Computed values

Crystal & System & Method & Remark & Result \\
\hline
clean Ru(0001) & band of the symmetric Si-C stretch of CH3 bonded to Ru and Si (one mode per cell) at the reacting site after the step SiHMe3 → SiMe3* + H*, 1.0 nm² cell & PBEsol & not checked against measurements; the product may have lower forms & IR intensity per cell with the field normal to the surface 0.4 km/mol \\
OH-terminated amorphous InGaZnO4 (6.9 OH nm⁻²) & band of the Hf-O stretch of OH bonded to Hf and In (mixed with the bend of OH bonded to Ga and In; one mode per cell) at the reacting site before the step O-H* + O-HfCl3* → (O)2HfCl2* + HCl (earlier: HfCl4 binds at O-H and loses Cl as HCl), 1.2 nm² cell & PBEsol & not checked against measurements; one small patch, and a learned potential made the glass; rough, from few k-points & IR intensity per cell summed over both in-plane directions 280 km/mol \\
β-Si3N4(0001) with 6.0 NH2 and 6.0 NH per nm² & band of the symmetric B-H stretch of BH2 bonded to B and N (2 modes per cell) at the reacting site after the step N-H* + B2H6 → N-B2H5* + H2, 1.5 nm² cell & r2SCAN+rVV10 & not checked against measurements; the product may have lower forms & IR intensity per cell with the field normal to the surface 19 km/mol \\
α-cristobalite SiO2(101) with 4.9 single silanols per nm² & band of the Hf-O stretch of O bonded to C and Hf (mixed with the skeletal bend at O bonded to C and Hf; one mode per cell) at the reacting site after the step O-HfCl3* + glycol → O-HfCl2(OCH2CH2OH)* + HCl (earlier: HfCl4 binds at O-H and loses Cl as HCl), 1.6 nm² cell & PBEsol & not checked against measurements; another conformer than in r2SCAN+rVV10; the product may have lower forms; rough, from few k-points & IR intensity per cell summed over both in-plane directions 140 km/mol \\
adsorbate-free Si(001)-(2x1) & band of the rock of GeH2 bonded to Ge (mixed with the wag of H bonded to Ge and Si; rock of GeH2 bonded to two Ge; one mode per cell) at the reacting site after the step Ge2H6(g) → Ge2H5* + H* (at the two atoms of one dimer (bare Si and bare Ge)), 2.4 nm² cell & r2SCAN+rVV10 & not checked against measurements; the product may have lower forms & IR intensity per cell with the field normal to the surface 0.2 km/mol \\
W(110), with half a layer of O in threefold hollows (2×1) & band of the antisymmetric N-C stretch of CH3 bonded to N (mixed with the rock of CH3 bonded to N; one mode per cell) at the reacting site after the step SiMe3(NMe2) → SiMe3* + NMe2*, 1.1 nm² cell & PBEsol & not checked against measurements; the product may have lower forms & IR intensity per cell with the field normal to the surface 0.3 km/mol \\
adsorbate-free Ge(001)-(2x1) & band of the antisymmetric Si-Cl stretch of Cl bonded to Si (mixed with the bend of GeH bonded to three Ge; 2 modes per cell) at the reacting site after the step SiH2Cl2(g) → SiHCl2* + H* (at the two atoms of one dimer (bare Ge and bare Ge)), 2.6 nm² cell & PBEsol & not checked against measurements; the product may have lower forms; rough, from few k-points & IR intensity per cell summed over both in-plane directions 810 km/mol \\
OH-terminated amorphous HfO2 (6.7 OH nm⁻²) & band of the rock of CH3 bonded to Si (the 3rd highest in wavenumber of 3 such; one mode per cell) at the reacting site after the step O-H* + SiMe3(NMe2) → O-SiMe3* + HNMe2, 1.2 nm² cell & PBEsol & not checked against measurements; one small patch, and a learned potential made the glass; the product may have lower forms; rough, from few k-points & IR intensity per cell summed over both in-plane directions 1.7 km/mol \\